Crystal & Symmetry & System & Theory & Remark & Result & experiment \\
\hline
SrPbZnO$_2$ICl & Cm & - & r2SCAN & - & V/N 23.6 Å3/atom & - \\
FeRu$_3$Al$_4$ & P4/mmm & - & SCAN & - & net magnetic moment μ 0.30 μB/atom & - \\
Ge$_4$S$_7$O & P1 & - & LDA & - & V/N 20.8 Å3/atom & - \\
rhombohedral BiFeO$_3$ & - & - & HSE06 & without LO-TO splitting & maximum zone-center phonon frequency (no LO-TO splitting) 675 cm-1 & highest zone-centre phonon = 598.84 cm⁻¹ (R3c, E mode, highest Raman-active mode) \\
Sr2GeO4 & I4/mmm & +1% biaxial strain in the (001) plane & r2SCAN & - & lowest q = 0 optical phonon frequency ν$_{opt}$ (minus sign if imaginary) 127.8 cm-1; isotropic average of the lattice thermal conductivity tensor at 300 K 8.691 W/m-K; in-plane (⊥ c) lattice thermal conductivity at 300 K 8.925 W/m-K; lattice thermal conductivity κ$_L$ along c at 300 K 8.223 W/m-K; lattice thermal conductivity (κ$_{xx}$ + κ$_{yy}$ + κ$_{zz}$)/3 at 300 K with one isotope per element 8.735 W/m-K & - \\
rhombohedral AuK4RbP2 & R-3m, rhombohedral & - & MS2 & - & calculated band-gap energy 1.45 eV & - \\
SrZrO3 & Imma & - & HSE06+BSE & - & binding energy of the lowest zero-momentum exciton 0.637 eV; E$_{opt}$ (first bright exciton) 4.816 eV; refractive index at 589 nm including excitonic effects 2.096 & - \\
MgLu2GeO6 & R3 & - & r2SCAN & - & calculated min. direct gap 5.030 eV & - \\
RbCl$_2$ & C2/m & lattice parameters set to CsCl$_2$ values & PET-OMAD-S (machine-learned potential) & without LO-TO splitting & maximum zone-center phonon frequency (no LO-TO splitting) 371 cm-1 & - \\
Gd$_3$ScO & Pm$\bar{3}$m & 1.5 GPa & AM05+U & not the ground state & V/N 22.6 Å3/atom & - \\
RuO2 & P42/mnm & +3% biaxial strain in the (110) plane & HISS & - & calculated band-gap energy 0.00 eV & unstrained RuO2 (rutile, P42/mnm): band gap = 0 eV (metallic, no gap) \\
RbNaPtH$_2$ & R3m & - & r2SCAN & - & calculated min. direct gap 2.150 eV & - \\
SnSiO$_4$ & C222$_1$ & - & PBEsol & without LO-TO splitting & maximum zone-center phonon frequency (no LO-TO splitting) 1035 cm-1 & - \\
D0a TaNi$_3$ & - & - & EAM (force field) & without LO-TO splitting & maximum zone-center phonon frequency (no LO-TO splitting) 295 cm-1 & - \\
CaSiO$_2$S & P4mm & - & LAK & - & V/N 13.5 Å3/atom & - \\
chalcopyrite BeSnAs$_2$ & - & - & r2SCAN & - & V/N 22.2 Å3/atom & - \\
K$_3$AlP$_2$ & Ibam & +2.4% (001) biaxial strain & WC & - & calculated min. direct gap 0.705 eV & - \\
InB3AsSb3 & P3m1 & - & PET-MAD-S 1.6 (machine-learned potential) & - & formation energy from the elements 0.27 eV per atom & - \\
AgAlS2 & P3m1 & +3% biaxial strain in the (0001) plane & HSE06 & - & calculated min. direct gap 3.029 eV & unstrained AgAlS2 (chalcopyrite, I-42d): band gap = 3.13 eV \\
HfZrS$_3$Te & P3m1 & - & HSE06+D3(BJ) & - & stiffness matrix element C33 57.62 GPa; stiffness matrix element C44 16.64 GPa; ν$_{VRH}$ 0.212 & - \\
Bi2In2S & R-3m & - & PBEsol+SOC & - & DOS within ~0.2 eV of E$_F$ 0.455 states/eV per atom & - \\
orthorhombic Sb$_2$Se$_3$ & Pnma & -1% (100) biaxial strain & RS-DDH & - & calculated band-gap energy 1.27 eV & unstrained Sb2Se3 (Pnma): band gap = 1.2 eV (300 K) \\
ScZrPd4Ga2 & P-6m2 & - & MACE-MPA-0 (machine-learned potential) & - & lowest q = 0 optical phonon frequency ν$_{opt}$ (minus sign if imaginary) 55.46 cm-1 & - \\
B$_2$NP & P$\bar{4}$m2 & 4 GPa & HSE06 & - & calculated band-gap energy 2.11 eV & - \\